Within r²SCAN+D3(BJ)-ATM, Cs2RbBi3Te2SSe3 (space group P1) (remark: doubtful: it includes the strain energy of another functional's geometry) is found to have an alloy formation enthalpy from the Cm parent compounds Cs3Bi3Te2SSe3 and Rb3Bi3Te2SSe3 of 2.817 meV/atom.